| formula | symmetry | case | theory | remark | E_surf [J/m2] | lab value |
|---|---|---|---|---|---|---|
| titanium selenide Ti3Se4 | P63/m | (0001) facet, 5.3 Å film | DFT (PBE) | - | 0.72 | - |
| sodium bismuth oxide NaBiO2 | C2/c | (001) facet, 7.2 Å film | DFT (PBE) | - | 0.35 | - |
| PbCl2-type ThS2(001) slab | - | 12.8 Å film | DFT-LDA | doubtful: it includes the strain energy of another functional's geometry | 0.84 | - |
| intermetallic In6Sn(100) slab | C2/m | 11.2 Å film | r2SCAN meta-GGA | doubtful: it includes the strain energy of another functional's geometry | 0.40 | - |
| hafnium molybdenum nitride HfMoN2 | P-6m2 | (11-20) facet, 8.9 Å film | PET-MAD-S 1.6 (machine-learned potential) | - | 2.52 | - |
| PtPd3Ni2Si3 | Amm2 | (010) surface, 15.8 Å film | SevenNet-l3i5 (machine-learned potential) | - | 1.55 | - |
| ordered Zr0.5Ti0.5N(10-10) slab | R-3m | 3.6 Å film | DFT-LDA | doubtful: it includes the strain energy of another functional's geometry | 3.19 | - |
| cubic GaN(110) slab | - | 9.5 Å film | r²SCAN+SOC | doubtful: it includes the strain energy of another functional's geometry | 2.02 | - |
| Nb3S4 | P63/m | (0001) surface, 8.4 Å film | r2SCAN meta-GGA | - | 1.22 | - |
| intermetallic NbW(100) slab | Cmmm | 11.2 Å film | SevenNet-0 (machine-learned potential) | - | 3.23 | - |
| gallium tantalum oxide GaTaO4 | I41/amd | (110) facet, 6.8 Å film | DFT (PBEsol) | - | 0.98 | - |
| L12 CuAu3(111) slab | - | 6.9 Å film | PBE+D3 | doubtful: it includes the strain energy of another functional's geometry | 1.64 | - |
| In | Im-3m | (001) surface, 11.2 Å film | r²SCAN+rVV10 | - | 0.59 | In (I4/mmm): mean surface energy 0.674 J/m² (high temperature, near melting point) |
| intermetallic MoRuNi(001) slab | C2/m | 12.0 Å film | MACE-MPA-0 (machine-learned potential) | - | 2.92 | - |
| GaCaGeH(11-20) slab | P3m1 | 6.2 Å film | SevenNet-l3i5 (machine-learned potential) | - | 0.67 | - |
| L10 AgAu | P4/mmm | (101) surface, 9.6 Å film | PET-OMat-S (machine-learned potential) | - | 0.71 | - |
| MgGeN2(11-20) slab | R3m | 4.8 Å film | r²SCAN+D3(BJ) | doubtful: it includes the strain energy of another functional's geometry | 1.73 | - |
| orthorhombic NiGe(001) slab | Pnma | 5.7 Å film | PET-OMat-S (machine-learned potential) | - | 1.18 | - |
| GaNbO4 | C2/m | (100) surface, 6.0 Å film | r2SCAN meta-GGA | doubtful: it includes the strain energy of another functional's geometry | 0.62 | - |
| TiTaNb2C4 | P4mm | (110) surface, 8.8 Å film | DFT (PBEsol) | - | 1.70 | - |
| CuPt-type In0.5Ga0.5As(11-20) slab | - | 4.2 Å film | r2SCAN meta-GGA | doubtful: it includes the strain energy of another functional's geometry | 0.47 | - |
| PdSeS(001) slab | P21/c | 5.7 Å film | DFT (PBEsol) | - | 0.59 | - |
| ordered K0.8Na0.2Cl(100) slab | C2/m | 6.4 Å film | PBE+D3(BJ) | doubtful: it includes the strain energy of another functional's geometry | 0.53 | - |
| intermetallic CoGa2(001) slab | P4/mmm | 11.4 Å film | vdW-DF-cx | doubtful: it includes the strain energy of another functional's geometry | 1.42 | - |
| intermetallic Ni2GaBi(100) slab | Pmn21 | 8.1 Å film | DFT-LDA | doubtful: it includes the strain energy of another functional's geometry | 1.30 | - |
| ordered Al0.5Ga0.5As(010) slab | Cm | 6.0 Å film | MACE-MPA-0+D3(BJ) (machine-learned potential) | - | 0.79 | - |
| SiO2 | C2221 | (110) surface, 4.3 Å film | DFT-LDA | - | 0.68 | SiO2 (amorphous): mean surface energy 0.26 J/m² (296 K, total surface energy (enthalpy), heat of solution) |
| BAl2As2Sb | Imm2 | (100) surface, 5.8 Å film | PBE+D3(BJ) | doubtful: it includes the strain energy of another functional's geometry | 1.01 | - |
| GaIn2PSb2(010) slab | Imm2 | 13.3 Å film | PBE+D3(BJ) | - | 0.57 | - |
| hcp Cd(10-10) slab | - | 7.6 Å film | RPBE+D3 | doubtful: it includes the strain energy of another functional's geometry | 0.49 | Cd (phase not stated): mean surface energy 0.67 J/m² (573 K) |
| PtPd2Ni3Si3 | Amm2 | (010) surface, 21.0 Å film | DFT (PBEsol) | - | 2.01 | - |
| magnesium aluminum antimonide Mg4AlSb | R-3m | (11-20) facet, 4.7 Å film | SevenNet-0 (machine-learned potential) | - | 0.49 | - |